Computed values

formula, symmetry, case, method, remark, result
Si2CGe, P3m1, "(11-20) surface, 3.4 Å film", GGA-PBEsol, -, computed smallest direct gap 0.606 eV
NaInSeTe, C2/m, -, GGA-PBEsol, -, shortest distance between two atoms 2.621 Å
cubic CsPbBr3, -, -, r2SCAN+D3(BJ), -, computed band gap 1.6 eV
ordered In0.5Ga0.5S, R3m, "nanosheet, 1 layer", PBE+D3(BJ), doubtful, electron affinity 4.5 eV